First-principles data

As1 Ca1 Cl1 Hg1 [R-3m] was studied in rVV10, where its elastic constant C44 equals 9.48 GPa and its Poisson's ratio (Hill average) equals 0.365.
Within r2SCAN+D4, Ag3 Cs2 H5 [C2/m] is found to have a calculated band gap of 1.49 eV.
scheelite-type YVO₄ ([001] axis strained uniaxially by +1%) was studied in PET-OMat-S (machine-learned potential), where its energy relative to the unstrained cell equals 0.512 meV/atom and its uniaxial stress, positive in tension equals 1.345 GPa.
Within r²SCAN, In3 Ir1 Rh1 Ti3 [P-6] is found to have a volume of 17.6 Å³ per atom.
Within PET-OMat-S (machine-learned potential), Mo3 Ta1 V4 [P4/mmm] is found to have a formation energy of -0.07 eV per atom.
Within LDA, Ge1 Mo2 Si7 W2 [I4mm] (remark: doubtful: it includes the strain energy of another functional's geometry) is found to have an energy of mixing from WMoGe4 and WMoSi4 in the P4/mmm structure of 6.978 meV/atom.
Ge1 Mn2 Si1 Y1 [I4mm] was studied in SevenNet-0 (machine-learned potential), where its formation energy equals -0.59 eV per atom.
Within MACE-MPA-0 (machine-learned potential), Mn1 Si2 [Fm-3m] (remark: without LO-TO splitting) is found to have a highest zone-center phonon frequency of 170 cm⁻¹.